DFT results

When a Ga atom (bonded to 4 O; 2.68 Å from the defect) at an O vacancy holding two H (charge 0; as two H on metals; the missing O was bonded to 2 Ga and 1 Zn; nearest metals Zn at 1.7 Å, Ga at 2.0 Å, Ga at 2.7 Å, Zn at 2.8 Å and Zn at 3.5 Å) in low-density non-crystalline InGaZnO4 (mass density 5.24 g/cm³) is calculated with HSE06 on r2SCAN geometries (remark: such values missed their lab check; a learned potential made the glass; includes a lasting rearrangement of the glass; the sign means little, as η is near 1), the quadrupole coupling C_Q of ⁷¹Ga is 30.1 MHz. We ran transition-state theory on optB88-vdW//r2SCAN+rVV10 on the reaction [C6H4N3]* + MoCl5 → Cl* + [C6H4N3]MoCl4 at a full inhibitor layer of benzotriazole (bound by benzotriazole + OH* → C6H4N3* + H2O; 2.1 per nm²), less one molecule per cell, on amorphous SiO2 with 4.1 OH per nm² (1.45 nm² cell, gas at 10 Pa) (remark: not checked against measurements; from a constrained structure, not a true saddle; one patch of a glass that a learned potential made; the reference layer relaxed to a lower form; the slab has a lower form; with estimated vibrations) and found that its log10 of the rate constant of the reaction from the adsorbed state in s⁻¹ (400 °C) is -0.6. We ran r2SCAN+rVV10 on rev-vdW-DF2 geometries on an ordered monolayer of the thiol C12H23F3S (R-SH → RS* + H*, R = 12,12,12-trifluorododecyl, H* on a surface anion) on bare (-111)-oriented monoclinic HfO2 surface (4.58 molecules/nm², 2 per cell) (remark: this kind of calculation missed its lab check; such changes were mostly too negative; protons moved, so the layer isn't quite the equation's product) and found that its change in work function on coating (the step in the vacuum level, with no band bending) is 1.75 eV. When the reaction Ru(CH2C(CH)CH2)* → Ru* + CH2C(CH)CH2* on Ru(0001) is calculated with r2SCAN+rVV10//rev-vdW-DF2 (remark: the same calculation in rev-vdW-DF2 missed its lab check), the activation barrier from the adsorbed reactant is 0.79 eV. When the dissociation step *CHCCHCHC → *CHCCH + *CHC on the (111) facet of Cu is calculated with RPBE//rev-vdW-DF2, the activation barrier from the adsorbed reactant is 1.86 eV. When In dissolved interstitially in a-SiCN:H with 39% H (charge q = +3, EF − E_VBM = Eg/2, mean of the per-cell minimum-energy sites) is calculated with HSE06 on r2SCAN geometries (remark: not checked against measurements; the glass is a bond-switching model), the solution energy (against a free In atom) is 4.02 eV. We ran DFT (PBEsol) on the Σ13 (320)[001] symmetric tilt grain boundary in β-Sn (remark: not checked against measurements; may depend on the cell's size) and found that its work of separation is 0.94 J/m².